Calculated properties

compound, symmetry, system, theory, remark, result
MgB2TiO6, R-3, -, RPBE, doubtful: it includes the strain energy of another functional's geometry, energy of formation -2.48 eV/atom
RbKBaSr5, Amm2, -, PET-OMat-S (machine-learned potential), -, volume 61.0 Å³/atom
Ba3GaN3, P63/m, -, PBE0@PBE, -, computed smallest direct gap 2.044 eV
Mg2CdIn2SiO8, Cm, -, DFT-PBE, doubtful, hole mass (harmonic mean over directions) 2.439 m_e
Si5C4Ge, Cm, "neutral C-site vacancy (site 3 of 4), 30 atoms per supercell", vdW-DF2, -, density of states within about 0.4 eV of the Fermi level 0.096 states/eV per atom
ZrS3 (zirconium trisulfide), -, atomically thin sheet, hybrid DFT (HSE06), -, computed band gap 2.07 eV
Mg2Zn2HF7, Cm, -, DFT-PBE, -, volume 11.5 Å³/atom
Ca2Pb3SnSb2, P-4m2, -, DFT-PBE, -, density of states within about 0.4 eV of the Fermi level 0.542 states/eV per atom